Computed values

- HfO₂ (orthorhombic, (100) orientation) on Al₂O₃ (amorphous), Al atom (bonded to 5 O at 1.81 to 1.97 Å; 2.3 Å into the amorphous Al2O3 from the interface) in a stack: PBEsol ΔSCF on HSE06 geometries (remark: atoms' shifts narrowly missed their lab check; one small model of the interface; the frozen core made Al's shifts 12% off in test molecules) core-level Al 2p binding-energy shift (relative to the mean line inside the amorphous Al2O3) 0.49 eV, initial-state part of the Al 2p shift (relative to the mean line inside the amorphous Al2O3) 0.61 eV, final-state (screening) part of the Al 2p shift (relative to the mean line inside the amorphous Al2O3) -0.12 eV
- W substituting for Al at the Σ3 (112)[11̄0] symmetric tilt grain boundary in NiAl with the CsCl structure, one solute atom per 0.80 nm²: RPBE (remark: not checked against measurements) Rice-Wang change in the work of separation per solute atom (negative if embrittling) (solute at its most stable site on either fracture surface) -0.22 eV
- adsorbate-free CoSi₂(111) cut to expose an intact Si-Co-Si sandwich layer, surface Co atom (bonded to H and 7 Si; 0.6 Å below the adsorbate-free surface's top heavy atom) beside reacted B2H6 (split into B2H5 (on Co and Si) and H (on Co)), coverage 0.91 per nm²: RPBE ΔSCF on r²SCAN+rVV10 geometries (remark: its lab check passed, but had no case like this; its calibration, in a metal, may not carry over; other products may be lower) core-level Co 2p3/2 binding energy (from the Fermi level, calibrated to one measured line) 778.56 eV
- gas-phase ion-pair formation e⁻ + Mg(OH)(OiPr) → Mg(OiPr)⁺ (rearranged) + OH⁻ + e⁻: PBE0-D3(BJ)//ωB97X-D3(BJ) (remark: not checked against measurements) thermochemical threshold energy at 0 K 9.96 eV
- bare amorphous InGaZnO₄ substrate, O atom (in C2H3O2; bonded to C, and to Zn of the surface) of reacted acetic acid (split into C2H3O2 (on In and Zn) and H (on O)), coverage 0.86 per nm²: r²SCAN ΔSCF on r²SCAN+rVV10 geometries (remark: not checked against measurements; one small patch, and a learned potential made the glass; other products may be lower) core-level O 1s binding-energy shift (relative to O bonded to C in gaseous AcOH) -0.15 eV, initial-state part of the O 1s shift (relative to O bonded to C in gaseous AcOH) 1.89 eV, final-state (screening) part of the O 1s shift (relative to O bonded to C in gaseous AcOH) -2.04 eV
- a-HfO₂ on a-InGa₃Zn₂O₈, O atom (bonded to 1 Ga at 1.82 Å and 2 Zn at 1.84 to 1.94 Å; 1.3 Å into the amorphous InGa3Zn2O8 from the interface) in a stack: HSE06 (remark: one small model of the interface) intrinsic-atomic-orbital (IAO) charge of O (ground state) -1.15 e
- Be + O system (two neutral atoms in free space), lowest electronic state found, head-on collision, by centre-of-mass energy: scalar-relativistic Hartree-Fock (remark: not checked against measurements) distance of closest approach (at 1000 eV) 0.1803 Å, distance of closest approach (at 3000 eV) 0.0913 Å
- surface reaction Rh(CH₂CHCHCH₂)(ads) + O(ads) → Rh(CH₂CHCCH₂)(ads) + OH(ads) on Rh(111): harmonic transition-state theory on optB88-vdW//rev-vdW-DF2 (remark: the same calculation in rev-vdW-DF2 missed its lab check on barriers) log10 of the forward rate constant in s⁻¹ (200 °C, per site at unit coverages) -0.5, log10 of the forward rate constant in s⁻¹ (300 °C, per site at unit coverages) 1.8, log10 of the forward rate constant in s⁻¹ (400 °C, per site at unit coverages) 3.5, log10 of the backward rate constant in s⁻¹ (300 °C, per site at unit coverages) 3.4
- aqueous conversion of [Cu(HPO4)(H2O)4] (square pyramidal, doublet, ligand bound by 1 phosphoryl O, protonated at phosphoryl O) to [Cu(HPO4)(H2O)4] (octahedral, doublet, ligand bound by 2 phosphoryl O, protonated at phosphoryl O), ligand, in any protonation state: phosphate: ωB97M-V/SMD//B3LYP-D4 with no outer waters (remark: not checked against measurements) standard Gibbs energy change at 25 °C 1.8 kJ/mol
- perovskite-type LaScO₃, (001) film at -2% biaxial strain, space group P21/m, pseudocubic axes a ≤ b: r²SCAN+rVV10 (remark: this method missed its lab check; r2SCAN+rVV10 missed a lab check of how strain shifts anatase's soft mode) soft-mode frequency along a 172 cm-1, soft-mode frequency along b 150 cm-1, soft-mode frequency along c 172 cm-1, soft-mode share of the ionic permittivity along a 0.10, soft-mode share of the ionic permittivity along b 0.51, soft-mode share of the ionic permittivity along c 0.43
- gas-phase reaction Al(CH3CH(CH2)CH3)2(CH3) → AlH(CH3CH(CH2)CH3)(CH3) + CH3C(CH2)CH3: r²SCAN-D4//PBE0-D3(BJ) (remark: the same calculation in ωB97M-V missed its lab check on main-group barriers; the saddle lies below the separated products) activation enthalpy at 298 K (one step) 85.6 kJ/mol
- tetragonal HfSiO₄ (I4₁/amd), complex of a N atom occupying an O lattice site and a vacancy on the O sublattice (NO–VO), charge +2, spin 1/2, about Cs symmetry, nucleus: O with 1 Si at 1.63 Å and 2 Hf at 2.14 to 2.19 Å, 2.95 Å from the atom with the most spin, mean of 2 alike: r²SCAN on HSE06 geometries (remark: the sign means little, as η is near 1) quadrupole coupling eQVzz/h of ¹⁷O -2.49 MHz
- aqueous [MnF2(H2O)4]⁺, octahedral, quintet: B3LYP-D4/C-PCM with 12 explicit outer waters mean bond length from Mn to F 1.815 Å, mean bond length from Mn to water 2.120 Å, number of hydrogen bonds donated to the outer waters 8, number of hydrogen bonds accepted from the outer waters 3
- a-Si₃N₄ with 4.3 NH₂/nm² and 4.3 NH/nm², reaction [C4H7O2]* + MoO2Cl2 → Cl* + [C4H7O2]MoO2Cl at a full inhibitor layer of butanoic acid (bound by nPrCOOH + NH2* → C4H7O2* + NH3; 4.3 per nm²), less one molecule per cell,, 1.16 nm² cell, gas at 10 Pa: transition-state theory on optB88-vdW//r²SCAN+rVV10 (remark: not checked against measurements; an unconfirmed saddle; its edge-sharing tetrahedra may be unusually reactive; one patch of a glass that a learned potential made; the slab has a lower form; with estimated vibrations) log10 of the rate constant of the reaction from the adsorbed state in s⁻¹ (400 °C) 0.4
- the gas-phase reaction Zr(N(CH3)2)4 + HOSiH2OSiH2OH → Zr(OSiH2OSiH2OH)(N(CH3)2)3 + HN(CH3)2, second reactant: a molecular model of a pair of neighbouring silanols; surface modeled: silica: ωB97X-D3(BJ) (remark: a species has a lower, rearranged form) reaction entropy at 298 K and 1 bar -28.7 J/(mol K), zero-point contribution to the reaction enthalpy 9.3 kJ/mol
- chlorinated (1̄11) face of monoclinic-phase HfO₂ with 2.3 singly coordinated and 6.9 bridging Cl ligands per nm², bis(ethylcyclopentadienyl)ruthenium adsorbed, 1.31 nm² cell: rev-vdW-DF2//r²SCAN+rVV10 (remark: not checked against measurements; includes the strain of a crowded layer) molecular adsorption energy (negative if bound) -0.63 eV
- an adlayer of AlF on Ru(0001), 1.02 nm² cell: harmonic free energies on r²SCAN+rVV10//rev-vdW-DF2 (remark: not checked against measurements; rough, and ignores reactions; a lower bound, as no denser layer was counted) equilibrium coverage (200 °C, under 10 Pa of AlF) 15.7 per nm², equilibrium coverage (300 °C, under 10 Pa of AlF) 15.7 per nm², equilibrium coverage (400 °C, under 10 Pa of AlF) 15.7 per nm²
- fluorine substituting for oxygen in amorphous indium zinc oxide with In:Zn = 1:3, at an O site originally bonded to Zn at 1.95 Å, Zn at 1.98 Å, Zn at 2.01 Å, In at 2.22 Å, Fermi level at the conduction band minimum, against ½F2 and ½O2: HSE06 (remark: a learned potential made the glass; not checked against measurements; one site in one model) formation energy (charge +1) -0.43 eV
- clean Si(100)-p(2×2) with buckled dimers, one impact of a neutral 5 eV H atom, incident along the normal, on a line that passes 1.79 Å from Si at the top and 0.84 Å from Si 1.4 Å below the top, slab at 0 K, depths below the host's highest atom, negative above it: r²SCAN molecular dynamics (remark: the total energy wasn't well conserved; one trajectory, not a mean) kinetic energy of the projectile (at 11.8 fs) 5.17 eV, kinetic energy of the projectile (at 13.8 fs) 5.79 eV, kinetic energy of the projectile (at 29.5 fs) 0.24 eV, kinetic energy of the projectile (at 31.3 fs) 4.13 eV, kinetic energy of the projectile (at 54 fs) 3.28 eV, kinetic energy of the projectile (at 78 fs) 2.86 eV
- amorphous In-Ga-Zn oxide (In:Ga:Zn = 2:1:1), O atom (bonded to 2 In and 1 Ga; 2.56 Å from the defect) at an O vacancy holding two H (charge 0; as two H on metals; the missing O was bonded to 1 In, 1 Ga and 2 Zn; nearest metals In at 1.9 Å, Ga at 2.0 Å, Zn at 2.1 Å, Zn at 2.2 Å and Zn at 3.6 Å): r2SCAN (remark: such values missed their lab check; a learned potential made the glass; the sign means little, as η is near 1) quadrupole coupling C_Q of ¹⁷O 3.96 MHz, field-gradient asymmetry η 0.90
- gaseous Ge(O)H2, name: dihydridooxogermanium: ωB97X-D3(BJ) harmonic wavenumber (mode 1 of 6 in ascending order) 593 cm-1, harmonic wavenumber (mode 2 of 6 in ascending order) 622 cm-1, harmonic wavenumber (mode 3 of 6 in ascending order) 899 cm-1, harmonic wavenumber (mode 4 of 6 in ascending order) 1016 cm-1, harmonic wavenumber (mode 5 of 6 in ascending order) 2167 cm-1, harmonic wavenumber (mode 6 of 6 in ascending order) 2174 cm-1
- the gas-phase dissociative electron attachment e⁻ + ZrF4(NH3) → ZrF3(NH3) + F⁻: PBE0-D3(BJ)//ωB97X-D3(BJ) (remark: not checked against measurements) thermochemical threshold energy at 0 K 3.39 eV
- borophosphosilicate glass with three B and two P to 14 Si (modelled as Si28B6P4O75), reaction B-O + H2O → B-OH + H-O of one molecule with one B-O bond, at one 1.36 Å bond picked for a low product, with the attacked B bonded to 3 O, and the leaving O to 1 B and 1 Si at an angle of 149° to the bond: r²SCAN on r²SCAN+rVV10 geometries (remark: barely checked against measurements; the glass is a bond-switching model; probably about 0.2 eV too low, to judge by coupled cluster on molecules) transition-state energy (relative to the free gas and the empty glass) 0.84 eV, activation barrier (from the molecule's lowest state beside the bond) 1.25 eV
- wurtzite AlN with Sc on 25% of the cation sites, (0001) film at +2% biaxial strain, one quasi-random Al36Sc12N48 cell: LDA (remark: the same calculation in r2SCAN+rVV10 missed its lab check) optical permittivity perpendicular to c 5.19, optical permittivity along c 5.50